fluorite-type LaH2 (space group Fm-3m), temperature: 300 | Boltzmann equation in PET-MAD, on a structure that the potential relaxed and DFT didn't (remark: without scattering by electrons; metallic, and in good metals electrons carry most of the heat; the lattice part leaves out scattering by electrons, so may be too high) | b-axis lattice thermal conductivity at 300 K (machine-learned interatomic potential, phonon BTE) 14.53 W/m-K | c-axis lattice thermal conductivity at 300 K from the Boltzmann transport equation with a machine-learned potential 14.53 W/m-K